Simulation summary

BaBeSiO2F4 in P-1 by HSE06 => calculated least direct gap 7.58 eV, calculated band gap with spin-orbit coupling 7.57 eV